Calculated properties

KNaFeF4 (space group I4mm, tetragonal), under an applied pressure of 9 GPa by vdW-DF2 → magnetic moment 0.00 μB per atom